DFT results

the product complex of the gas-phase reaction Ru(dmpd)2 + Si(NH2)4 → Ru(NHSi(NH2)3)(dmpd) + Hdmpd (singlet; second reactant: a molecular model of an amino group; surface modeled: silicon nitride; Hdmpd: 2,4-dimethyl-1,3-pentadiene, dmpd: 2,4-dimethylpentadienyl) was studied in ωB97X-D3(BJ), where its H-C distance (bond that the reaction forms) equals 1.10 Å and its H-C Mayer bond order (bond that the reaction forms) equals 0.94.